Q: What does r2SCAN+SOC give for the Nb_Sb defect (site 1 of 2) in Sc4Sb3Se [Cmmm] (sublattice concentration 1/12) (remark: doubtful: it includes the strain energy of another functional's geometry)?
A: The substitution energy is 4.65 eV.

Q: What does MACE-MPA-0 (machine-learned potential) give for the Pt_Cu defect in Cu3SbS4 [P-43m] (sublattice concentration 1/12)?
A: The substitution energy is 0.72 eV.

Task: estimate the DFT-PBEsol result for the Si_N defect (6-fold site) in CaTiN2 [Pmmn] (sublattice concentration 1/16) (remark: doubtful).
Answer: substitution energy 4.54 eV

Task: estimate the PET-OMat-S (machine-learned potential) result for the Li_Cu defect in Y3Cu4Si4 [C2/m] (sublattice concentration 1/12).
Answer: substitution energy 0.10 eV

Task: estimate the DFT-PBEsol result for the Zn_Al defect (4-fold site) in BaPt2Al2 [Cmme] (sublattice concentration 1/12).
Answer: substitution energy 0.60 eV

Task: estimate the DFT-r2SCAN result for Sb substituting for Se (next to 4 Hg) in BeHg3Se2Te2 [Pmm2] (1 in 8).
Answer: substitution energy 1.11 eV

Task: estimate the SevenNet-l3i5 (machine-learned potential) result for Zn substituting for Ga in Ba5InGa2 [Fmmm] (1 in 8).
Answer: substitution energy 0.41 eV

Q: What does r2SCAN+SOC give for Li substituting for Cu in Ca2CuO3 [Immm] (1 in 5) (remark: doubtful: it includes the strain energy of another functional's geometry)?
A: The substitution energy is -1.65 eV.

Task: estimate the DFT-HSE06 result for the As_Sb defect (5-fold site) in La2PtNi4Sb3 [C222] (sublattice concentration 1/9).
Answer: substitution energy -0.52 eV

Task: estimate the SevenNet-l3i5 (machine-learned potential) result for C substituting for N (next to 1 Ti and 5 Zr) in Zr3TiN4 [I4/mmm] (1 in 16).
Answer: substitution energy 1.50 eV

Q: What does PET-OMAD-S (machine-learned potential) give for the Al_Ga defect in CaPd2Ga3 [P6/mmm] (sublattice concentration 1/18)?
A: The substitution energy is -0.16 eV.

Q: What does DFT (LDA) give for the Ga_Si defect in Co3Al3Si [R-3m] (sublattice concentration 1/4) (remark: doubtful: it includes the strain energy of another functional's geometry)?
A: The substitution energy is 0.38 eV.

Q: What does OFR2 give for the Cl_N defect in cubic gallium mononitride (sublattice concentration 1/16) (remark: doubtful: it includes the strain energy of another functional's geometry)?
A: The substitution energy is 4.42 eV.

Task: estimate the SevenNet-0 (machine-learned potential) result for the O_F defect (site 5 of 6) in AuAs2F12 [P-1] (sublattice concentration 1/24) (remark: doubtful: it includes the strain energy of another functional's geometry).
Answer: substitution energy 1.80 eV

Task: estimate the DFT-HSE06 result for the Bi_Si defect (site 6 of 7) in Si7C3Ge4 [P1] (sublattice concentration 1/14).
Answer: substitution energy 1.98 eV

Task: estimate the SevenNet-l3i5 (machine-learned potential) result for Au substituting for Ir in IrCoPt [I4mm] (1 in 18).
Answer: substitution energy 0.83 eV